First-principles data

PBEsol gives V2TaNbO8 (Imm2) (spins ferromagnetic) an enthalpy of formation of -2.66 eV per atom.
PBE0@PBE gives tetragonal strontium zirconate (I4/mcm) a theoretical lowest direct band-gap energy E_dir of 6.425 eV.
HSE06 gives Sr4ScNbSe8 (C2/m) a theoretical lowest direct band-gap energy E_dir of 0.460 eV.
PBE predicts that stannite-type silver zinc tin sulfide (sheared by +3.6% between the [110] and [001] axes) has a lowest ω_opt(Γ) (< 0 if imaginary) of 44.34 cm⁻¹.
PBEsol gives GeSn2N4 (P2_1/m) a ρ of 5.727 g/cm³, an avg. NN distance r_NN of 1.923 Å, a unit cell dimension a of 8.523 Å, a lattice parameter b of 3.309 Å, a lattice constant c of 8.610 Å and an angle between the a and c axes of the conventional cell of 119.1 degrees.
PBE+U gives SrCaTi2O6 (P4/mmm) a theoretical bandgap of 2.45 eV.
PBE gives Mg5ZnO6 (P-6m2) a theoretical bandgap of 2.61 eV.
WC gives NaMgAs (P4/nmm) a theoretical bandgap of 0.98 eV.